Computed values

AgAu (I41/amd) by DFT-r2SCAN -> formation energy -0.08 eV/atom; vs observed: Ag0.5Au0.5 (alloy, Fm-3m): formation enthalpy = -0.95 kcal/mol (solid solution)
Hf4PdGa (P4/mcc) by DFT-r2SCAN -> formation energy -0.45 eV/atom
Ba6PdAg (P-31c) by DFT-r2SCAN -> formation energy -0.23 eV/atom
K2BaThSe4 (P2/m) by r²SCAN+rVV10 -> formation energy -1.96 eV/atom
Ti5TaFe4 (P4/mmm) by DFT-r2SCAN -> formation energy -0.16 eV/atom
KAcCr2O8 (P-3m1) by DFT-r2SCAN -> formation energy -2.38 eV/atom
Y2Ag5Al5 (Pmmm) by DFT-r2SCAN -> formation energy -0.35 eV/atom
TiNb3Te6 (P6322) by r²SCAN+rVV10 -> formation energy -0.64 eV/atom
CaZn13 (Fm-3c) by DFT-r2SCAN -> formation energy -0.19 eV/atom; vs observed: formation enthalpy = -240 kJ/mol, or -0.178 eV/atom (D23)
RePCl9 (P-1) by r²SCAN+rVV10 -> formation energy -0.91 eV/atom
CuAl5Po8 (C2) by r²SCAN+rVV10 -> formation energy -0.23 eV/atom
Mg7In2Al2 (C2/m) by DFT-r2SCAN -> formation energy 0.02 eV/atom
Y2Ni2Cu (Immm) by DFT-r2SCAN -> formation energy -0.34 eV/atom
LuP3O9 (Cc) by DFT-r2SCAN -> formation energy -2.71 eV/atom
KMnICl2 (P21/m) by r²SCAN+U+rVV10 -> formation energy -1.61 eV/atom
Ca3Pt3In (Cmcm) by DFT-r2SCAN -> formation energy -0.95 eV/atom
Gd2Te4SO14 (P-1) by DFT-r2SCAN -> formation energy -1.89 eV/atom
Zr2TiNiPd3As4 (Pm) by DFT-r2SCAN -> formation energy -0.85 eV/atom
Mo5B2P (I4/mcm) by DFT-r2SCAN -> formation energy -0.44 eV/atom
Sc3Au2In (P-3m1) by DFT-r2SCAN -> formation energy -0.76 eV/atom
HgCdRe2O8 (C2/m) by r²SCAN+rVV10 -> formation energy -1.52 eV/atom
Ca2Ir2Pt (Immm) by DFT-r2SCAN -> formation energy -0.63 eV/atom
Rb3LaPu2Te6 (C2/m) by r²SCAN+rVV10 -> formation energy -1.55 eV/atom
FeIr3 (Pmmm) by DFT-r2SCAN -> formation energy -0.06 eV/atom
C14H14Cl2N2OZn (P-1) by r²SCAN+rVV10 -> formation energy -0.21 eV/atom
half-Heusler DyPdBi by DFT-r2SCAN -> formation energy -1.07 eV/atom
TiAt2O7 (Cmcm) by DFT-r2SCAN -> formation energy -1.23 eV/atom
Ba2ZrGeO6 (Fm-3m) by DFT-r2SCAN -> formation energy -3.02 eV/atom
Ca2HfZrSb4 (P2/m) by r²SCAN+rVV10 -> formation energy -0.95 eV/atom
Mg2HfSn (P4/mmm) by DFT-r2SCAN -> formation energy -0.17 eV/atom
Pd9AgBi2 (P4/mmm) by DFT-r2SCAN -> formation energy -0.19 eV/atom
AuPuBr4 (C2/c) by r²SCAN+rVV10 -> formation energy -1.22 eV/atom